Calculated properties

We ran DD-RSH-CAM on an Ir dopant on an Al site in cubic aluminium phosphide and found that its zero phonon line (electron capture at charge +1) is 1.41 eV, its relaxation energy (electron capture at charge +1) is 0.26 eV, its mean phonon energy (electron capture at charge +1) is 36 meV, its lower bound on the Huang Rhys factor (electron capture at charge +1) is 7.3, its classical barrier to nonradiative capture (electron capture at charge +1) is 1.27 eV and its emission peak if radiative (electron capture at charge +1) is 1.15 eV.
We ran r2SCAN ΔSCF on r2SCAN+rVV10 geometries on a surface Al atom (bonded to 3 N, and to O of the adsorbate; 1.9 Å below the adsorbate-free surface's top heavy atom; one of 2 alike) beside intact adsorbed acetic acid on F-covered AlN(0001) (3 F per 4 topmost Al) (surface concentration Γ = 1.00 nm⁻²) (remark: its lab check passed, but had no case like this; the slab has an unscreened polarization field; the slab's own field lowers the top's lines by roughly 0.55 eV against the substrate's; a bond of the surface opens) and found that its core-level Al 2p3/2 binding-energy shift (relative to the substrate's own line) is 0.43 eV and its initial-state part of the Al 2p3/2 shift (relative to the substrate's own line) is 0.19 eV.
We ran rev-vdW-DF2 on r2SCAN+rVV10 geometries on one Rh atom on suspended single-layer 1T-ZrS2 with a closest-spaced pair of V_S, one per face (remark: not checked against measurements; the empty opening is metastable; assumes that the spin changes freely; leaving the opening costs more) and found that its barrier to pass through the sheet from its deepest site is 1.08 eV.
We ran rev-vdW-DF2 on the SiH3Cl adsorbate on the Si termination of TaSi2(10-12) with an existing CH3 adlayer (7.9 CH3 nm⁻²) (surface cell area 1.53 nm²) (remark: the surface itself rearranges; an adsorbed state may be short-lived; it may split as it lands; the layer has a lower arrangement that the search missed) and found that its net Bader charge on the adsorbate is -0.69 e, its work function change on adsorption is 0.23 eV and its highest harmonic wavenumber of the adsorbate is 2234 cm-1.
We ran GGA-PBEsol on rutile-type TiO2 with 1 Zn on the Ti sublattice and 2 F on the O sublattice per 16-formula-unit cell (most stable of the configurations tested, unstressed, monoclinic Cm, axes as in ideal rutile with a ≤ b) (remark: not checked against measurements; functionals disagree on whether it's polar; undoped rutile TiO2 comes out much too soft; includes local shifts around the defects) and found that its mean polar displacement of Ti along a is 0.009 Å, its mean polar displacement of Ti along b is 0.009 Å and its mean polar displacement of Ti along c is 0.023 Å.
We ran TASK on extra O atom at an interstitial site near the amorphous HfO2/amorphous InGaZn4O7 interface (0.3 Å into amorphous HfO2 from interface 2, bonded to 1 O at charge +2 and to 1 Hf + 1 In + 1 Zn at charge -2) (remark: one site in one model; includes a wider rearrangement of the stack; the defect moves or rebonds away from this site; not converged with the cell's size; the same calculation in HSE06 missed its lab check) and found that its transition level above valence band of amorphous InGaZn4O7 (0/-2) is 1.02 eV.
When Fe on Si's site in 4H-SiC (P63mc) (4H polytype, hexagonal (h) Si site, charge +2, 2 unpaired electrons) is calculated with HSE (remark: from a small supercell, whose images affect the defect strongly), the distance from Fe to C (the 4 nearest C) is 1.91 Å and the stretching force constant between Fe and C (the 4 nearest C) is 7.7 eV/Å².
When a Zn atom (neighbours O at 1.92 and 1.94 Å; H at 1.53 Å; nearest metal Zn at 2.87 Å; 1.53 Å from the defect) at an O vacancy with one H 3.0 Å away (charge -1; as H on metal; the missing O was bonded to 2 In and 1 Zn; the metals nearest to the vacant site are In at 1.4 Å, In at 2.4 Å, Zn at 2.6 Å, Ga at 3.1 Å and In at 3.7 Å) in low-density a-InGaZnO4 model with ρ = 4.75 g·cm⁻³ is calculated with LAK ΔSCF on r2SCAN geometries (remark: not checked against measurements; a learned potential made the glass; metals trap two of the electrons, and in HSE06 such forms are almost never as stable as charge +1; without the cell's charged background, about 0.2 eV higher per unit of positive charge), the core-level Zn 2p binding-energy shift (relative to its element's mean in the defect-free film) is -0.80 eV.
When interstitial O near the interface of amorphous Al2O3 on amorphous InGa3Zn2O8 (3.6 Å into the amorphous Al2O3 from interface 1, bonded to 1 Al + 1 O at charge +1, bonded to 4 Al at charge -2) is calculated with HSE (remark: one site in one model; this method missed its lab check), the isotropic O-17 hyperfine coupling of the atom with the most spin (charge state -1) is -49.7 MHz.
We ran rev-vdW-DF2 on the reaction Rh(C2H4)2(acac)(g) + 7/2 N2H4(g) → Rh(s) + 7 HCN(g) + 2 CO(g) + 11 H2(g) (acac: acetylacetonate) (remark: this method missed its lab check, putting depositions too far uphill) and found that its electronic reaction energy is 11.25 eV, its reaction free energy with each gas at 1 bar (200 °C) is -1.90 eV, its reaction free energy with each gas at 1 bar (300 °C) is -4.03 eV and its reaction free energy with each gas at 1 bar (400 °C) is -6.18 eV.
We ran HSE on an O vacancy near the interface of SiO2 on relaxed Si0.75Ge0.25(001) (3.1 Å into the amorphous SiO2 from interface 1, at a site bonded to 2 Si) (remark: one site in one model; one charge is only metastable; not converged with the cell's size; this method missed its lab check) and found that its transition level above valence band of amorphous SiO2 (+2/0) is 2.69 eV and its transition level below conduction band of amorphous SiO2 (+2/0) is 4.78 eV.
We ran RPBE//rev-vdW-DF2 on the reaction CH2NH* → CH2N* + H* on Al-terminated NiAl(100) and found that its activation barrier from the adsorbed reactant is 1.86 eV and its energy of the transition state relative to the gas-phase reactant is -0.28 eV.
When layered hexagonal phase of AlN containing zinc at 16.7% and germanium at 16.7% of the cation sites, constrained to stay flat (zero external stress, random alloy modelled by one Al32Zn8Ge8N48 SQS) is calculated with r2SCAN+rVV10, the effective coordination number of N is 4.3 and the mean bond length of N is 1.947 Å.
When hexagonal 2H-MoTe2 (P63/mmc) with Te sites 1% occupied by I (2.6×10²⁰ dopants/cm³) (layered bulk crystal, periodic neutral dopants, pristine r2SCAN+rVV10 cell, no SOC) is calculated with TASK on r2SCAN+rVV10 geometries (remark: not checked against measurements), the band velocity relative to the undoped band's (corrected for the array's band folding, at the Fermi surface) is 1.02, the spectral weight kept by the unfolded band (at the Fermi surface) is 89 %, the share of the band on I (at the Fermi surface) is 0.4 % and the share of the band on the replaced atom before doping (at the Fermi surface) is 0.2 %.
When Nb at the coincidence-site interface formed by Ru(0001) and 3C-SiC(111) with Si termination (substituting for Ru 1.2 Å from the interface plane, one solute atom per 0.76 nm², matched at 4:3 surface cells, rotated by 30°, SiC strained by 1.4% and 1.4%) is calculated with r²SCAN (remark: not checked against measurements; an idealized interface, with no sites tried inside the SiC), the segregation energy from a substitutional site in bulk Ru (negative if bound) is 0.32 eV.
We ran r2SCAN+rVV10//rev-vdW-DF2 on CoCp(CO)2 adsorbed on Co/Si-terminated CoSi(100) precovered with 14.1 Si per nm² (surface cell area 1.56 nm²) (remark: the same calculation in rev-vdW-DF2 missed its lab check on clean surfaces; the surface itself rearranges; the slab's lower magnetic state isn't used) and found that its adsorption energy (negative if bound) is -1.39 eV and its change in adsorption energy from the clean surface (positive if weaker) is 1.11 eV.
We ran r2SCAN+rVV10//rev-vdW-DF2 on the reaction Ru(CH2CHCHCH2)(PhEt)* → Ru(cyclo[C(CHCH3)CHCHCHCHCH])(CH2CHCHCH2)* + H* on Ru(0001) precovered with 7.5 NH per nm² (1.59 nm² cell, PhEt: ethylbenzene) (remark: the same calculation in rev-vdW-DF2 missed its lab check on clean surfaces' barriers; the layer has a lower arrangement that the search missed) and found that its energy of the transition state relative to the gas-phase reactant is -1.55 eV and its energy of the transition state less that on the clean surface, both relative to the gas is 1.89 eV.
When an O atom (bonded to 1 In and 3 Zn; 2.65 Å from the defect) at an O vacancy holding one H (charge +1; as H on metal; the missing O was bonded to 1 In and 3 Zn; nearest metals Zn at 1.7 Å, Zn at 2.0 Å, Zn at 2.3 Å, In at 2.8 Å and In at 3.1 Å) in a-In-Zn-O (cation ratio In:Zn = 1:2) is calculated with r²SCAN (remark: not checked against measurements; a learned potential made the glass; includes a lasting rearrangement of the glass; without the cell's charged background, about 0.2 eV higher per unit of positive charge; with the core hole its sign may differ), the initial-state O 1s binding-energy shift (relative to its element's mean in the defect-free film) is 0.24 eV and the initial-state O 1s binding-energy shift (relative to the same atom without the defect) is 0.14 eV.
When a Ti dopant on a B site in zinc blende boron nitride (total magnetization (μB): 1 for q = 0, 2 for q = -1) is calculated with HSE (remark: such barriers missed their lab check, and real ones can be far lower), the classical capture barrier from the configuration-coordinate curves (electron capture at charge 0) is 0.00 eV and the Marcus capture barrier (electron capture at charge 0) is 0.00 eV.
When a complex of a Lu dopant on a Hf site and a C dopant on an O site in monoclinic hafnia (P2_1/c, monoclinic) (minimum-energy configuration at every charge state) is calculated with r²SCAN (remark: the supercell may bias an open shell's anisotropy; not checked against measurements), the slope of the formation energy with tensile biaxial strain in the (001) plane (charge 0) is -206 meV/% and the slope of the formation energy with tensile strain under uniaxial stress along [100] (charge 0) is -97 meV/%.
When one impact of a neutral 25 eV Kr atom on monolayer of MoS2 (incident along the normal, on a line that passes 1.44 Å from S at the top and 1.89 Å from S at the top, slab at 0 K) is calculated with r2SCAN molecular dynamics (remark: one trajectory, not a mean), the greatest depth of the Kr (below the host's highest atom, negative above it) is 0.19 Å, the closest approach of the projectile to any Mo atom is 2.38 Å, the closest approach of the projectile to any S atom is 2.07 Å, the greatest recoil energy of any of the slab's S atoms is 1.89 eV and the greatest recoil energy of any of the slab's Mo atoms is 3.11 eV.
When an O atom (neighbours Ga at 1.82 Å (which has 4 O), Zn at 1.90 Å (4 O), Zn at 1.92 Å (4 O); 2.69 Å from the defect) at an O vacancy holding two H (charge +1; as two H on metals; the missing O was bonded to 2 Ga and 1 Zn; nearest metals Ga at 1.8 Å, Ga at 2.2 Å, Zn at 2.3 Å, Ga at 2.9 Å and Ga at 3.2 Å) in a-Ga-Zn-O (cation ratio Ga:Zn = 5:1) is calculated with r²SCAN (remark: a learned potential made the glass; the structure isn't a minimum in HSE06; this form is never the stable one in HSE06), the net s spin on the atom (in its PAW sphere) is 0.003 electrons and the net p spin on the atom (in its PAW sphere) is 0.055 electrons.
When gaseous MoMe2 (name: dimethylmolybdenum) is calculated with binary-encounter-Bethe (BEB) theory on G0W0 levels//ωB97X-D3(BJ) (remark: not checked against measurements), the total electron-impact ionization cross section at 8 eV is 0.0507 Å², the total electron-impact ionization cross section at 10 eV is 0.828 Å², the total electron-impact ionization cross section at 12 eV is 2.05 Å², the total electron-impact ionization cross section at 15 eV is 4.04 Å², the total electron-impact ionization cross section at 20 eV is 7.25 Å² and the total electron-impact ionization cross section at 30 eV is 11.2 Å².
We ran r²SCAN on an O atom (bonded to 3 In and 1 Ga; 3.57 Å from the defect) at two interstitial H from a split H2 (charge 0; as one H on metal and a hydroxyl; the metals nearest to either H are In at 1.7 Å, Ga at 2.5 Å, In at 2.7 Å, In at 2.8 Å and In at 3.0 Å) in a-In-Ga-O (cation ratio In:Ga = 2:1) (remark: not checked against measurements; a learned potential made the glass; with the core hole its sign may differ) and found that its initial-state O 1s binding-energy shift (relative to its element's mean in the defect-free film) is 0.42 eV and its initial-state O 1s binding-energy shift (relative to the same atom without the defect) is 0.20 eV.
When the band of the symmetric Ge-H stretch of GeH3 bonded to Si (2 modes per cell) at the reacting site after the step Ge2H6(g) → GeH3* + GeH3* (at two neighbouring top atoms (bare Si and bare Si)) on H/Si(111) (H-capped everywhere but the reacting site) (cell area 1.2 nm²) is calculated with GGA-PBEsol (remark: not checked against measurements; the product may have lower forms; rough, from few k-points), the infrared intensity (per cell, summed over both in-plane directions) is 1.0 km/mol.
When an O atom (of a hydroxyl; neighbours Ga at 2.00 Å (which has 5 O), In at 2.38 Å (6 O); H at 0.966 Å; 0.97 Å from the defect) at interstitial H (charge -1; as a hydroxyl; nearest metals Ga at 2.4 Å, Ga at 2.7 Å, Ga at 2.7 Å, In at 2.7 Å and In at 2.8 Å) in a-In–Ga–Zn–O with cation ratio In:Ga:Zn = 1:3:2 is calculated with HSE06 on r2SCAN geometries (remark: such values missed their lab check; a learned potential made the glass; metals trap two of the electrons, and in HSE06 such forms are almost never as stable as charge +1), the quadrupole coupling C_Q of ¹⁷O is -6.86 MHz and the field-gradient asymmetry η is 0.26.
When an extra Au atom in fluorosilicate glass (SiOF) with 7% F (mean over cells' lowest sites) is calculated with PBEsol on r2SCAN geometries (remark: not checked against measurements; the glass is a bond-switching model; charge or spin leaves the guest in some cells; an electronic state is unsure; inside a band), the transition level above valence band (+3/+2) is -1.58 eV.
We ran LDA on rescaled PBEsol geometries on the step edge parallel to [010] between (100) terraces of tungsten (Im-3m, cubic) (obtained from the unreconstructed stepped (301) surface with single-layer steps and 4.7 Å terraces) (remark: the same calculation in r2SCAN+rVV10 missed its lab check; not converged with the slab's thickness or the k-mesh) and found that its step formation energy per period is -5 meV and its step formation energy per length is -1.6 meV/Å.
When Re on Ti's site in rutile TiO2 (P42/mnm) (charge 0, spin 3/2, about D2h symmetry, nucleus: Ti with 6 O at 1.93 to 1.99 Å, 3.57 Å from the atom with the most spin, mean of 4 alike) is calculated with r2SCAN on HSE06 geometries (remark: hardly checked against measurements for such a metal; the orbital term is left out, and may be large; in a test radical the isotropic part was over 25% off the all-electron value), the axial ⁴⁷Ti hyperfine coupling b (A∥ = a + 2b) is -0.27 MHz.
When a shorted metal-ferroelectric-metal structure of Pca2_1 HfO2(001) with Mo(110) as top and bottom electrodes (8 cation planes thick, bcc Mo strained to fit the film, abrupt single-domain model, polarization counted from cubic fluorite, with 1/2 O added for each outermost cation at its top interface) is calculated with PBEsol with a finer k-mesh on r2SCAN+rVV10 geometries (remark: not checked against measurements), the energy difference between the polarities (polarized up minus down) is -0.01 J/m².
We ran binary-encounter-Bethe (BEB) theory on Hartree-Fock orbitals with an ωB97M-V threshold on gaseous RuEt(CO) (name: carbonyl(ethyl)ruthenium) (remark: not checked against measurements) and found that its total electron-impact ionization cross section at 8 eV is 0.0608 Å².
We ran transition-state theory on rev-vdW-DF2//r2SCAN+rVV10 on the reaction AsH3(g) + CH3* → AsH2* + CH4(g) (exchange with a surface group; the molecule's H atom bonds to the surface group's C atom, and the rest of the molecule stays on the surface) at a surface In atom at the trench's edge on otherwise clean (001) surface of InAs in the β2(2×4) structure (with an H-terminated As neighbour, 2.96 nm² supercell) (remark: not checked against measurements) and found that its log10 of the rate of crossing the barrier in s⁻¹ (from the gas at 1 Torr, per free site, 400 °C) is -2.6, its log10 of the rate of crossing the barrier in s⁻¹ (from the gas at 1 Torr, per free site, 550 °C) is -1.8, its log10 of the rate of crossing the barrier in s⁻¹ (from the gas at 1 Torr, per free site, 700 °C) is -1.1, its log10 of the rate constant of crossing the barrier in s⁻¹ (from the adsorbed state, 400 °C) is 4.9, its log10 of the rate constant of crossing the barrier in s⁻¹ (from the adsorbed state, 550 °C) is 6.1 and its log10 of the rate constant of crossing the barrier in s⁻¹ (from the adsorbed state, 700 °C) is 7.0.